Computed values

Task: estimate the TM result for the (110) GaInAsSb surface in P4mm, No. 99 (8.1 Å thick film).
Answer: work function 4.09 eV